Calculated properties

r²SCAN+rVV10 run on HfRu(110) deposited on YBO3(100) (remark: this method failed a lab check: work of separation) finished: work of separation = 1.73 J/m²
r²SCAN+rVV10 run on SnWO4(010) deposited on ZnSnF6(01-12) finished: work of separation = 0.46 J/m², shortest distance across = 2.80 Å, interface dipole = -1.90 eV
r²SCAN+rVV10 run on Lu2Si2O7(110) deposited on MoO3(100) finished: work of separation = 0.42 J/m², shortest distance across = 2.40 Å, interface dipole = 1.02 eV
r²SCAN+rVV10 run on Fddd TiSi2(010) on Fm-3m LiCl(100) (remark: this method failed a lab check: work of separation) finished: work of separation = 0.32 J/m²